DFT results

formula & symmetry & system & theory & remark & result \\
\hline
Ga$_{4}$AlAs$_{5}$ & Cm, no. 8 & (010) slab, 6.0 Å film & r2SCAN+D3(BJ) & - & electron affinity χ 4.80 eV \\
FePtNi$_{2}$ & I4/mmm, no. 139 & (100) slab, 5.5 Å film & HSE & doubtful: the cells may be in different spin or electronic states, so their differences needn't come from the stated change & work function φ 4.53 eV \\
Fe3IrSi4 & R3 & Ge substituting for Si (next to 6 Fe, 1 Ir and 6 Si), 1 in 16 & r2SCAN+rVV10 & doubtful: the cells may differ in a second way, such as a distortion that only some of them made, so their differences needn't come from the stated change & substitution energy E$_{sub}$ 0.81 eV \\
YSc$_{2}$AlC & P4/mmm, no. 123 & substitutional zirconium impurity at the yttrium site, 1 in 8 & SOGGA & doubtful: the average over energy may be far from the value at the Fermi level itself, and can even change the other way & DOS within ~0.4 eV of E$_{F}$ 0.376 states/eV per atom \\
LaCoAs$_{2}$ & I4/mmm, no. 139 & neutral cobalt-site vacancy, 32-atom cell, from the pure elements & PET-OMat-S (machine-learned potential) & - & E$_{form}$ 0.61 eV \\
M-GdNbO$_{4}$ & - & substitutional bismuth impurity at the niobium site, 1 in 4 & r²SCAN & - & net spin magnetic moment per cell 28 Bohr magnetons; largest single-site spin moment (m$_{max}$) 6.750 Bohr magnetons \\
Cr$_{2}$B & I4/mcm, no. 140 & - & HSE & - & DOS within ~0.4 eV of E$_{F}$ 0.440 states/eV per atom \\
Sn$_{3}$O$_{4}$ & P2$_{1}$/c, no. 14 & - & HSE06+D3 & - & calculated minimum direct band gap 2.853 eV \\
Mg$_{2}$AuSn & P4/mmm, no. 123 & (110) slab, 9.2 Å film & MS-B86bl & - & work function φ 3.65 eV \\
Pt$_{2}$B & P6$_{3}$/mmc, no. 194 & - & r2SCAN+SOC & - & DOS within ~0.4 eV of E$_{F}$ 0.495 states/eV per atom \\
CdHgTe$_{2}$ & P3m1, no. 156 & substitutional zinc impurity at the mercury site (site 2 of 2), 1 in 8 & B1WC & - & calculated largest energy gap near the Fermi level 0.714 eV; calculated HOMO-LUMO energy gap ΔE$_{HL}$ 0.714 eV \\
ZrNi5Al4 & P4/mmm & (110) surface, 6.1 Å film & HISS & - & work function φ 4.49 eV \\
CrAg$_{8}$ & I4/mmm, no. 139 & (001) slab, 8.1 Å film & HSE & - & work function φ 3.94 eV \\
HfZrGa$_{2}$ & C2, no. 5 & neutral gallium-site vacancy (next to 2 Ga, 5 Hf and 2 Zr), 32-atom cell & r²SCAN & - & DOS within ~0.4 eV of E$_{F}$ 0.602 states/eV per atom \\
TlGaO2 & Ima2 & (010) surface, 8.0 Å film & r²SCAN & - & calculated minimum direct band gap 2.343 eV \\
MgGa & Cmcm, no. 63 & (100) slab, 9.8 Å film & r²SCAN & - & mean distance to the closest neighbouring atom 2.624 angstrom; height difference between the highest and lowest nuclei in the film 8.150 angstrom; shortest interatomic distance 2.512 angstrom \\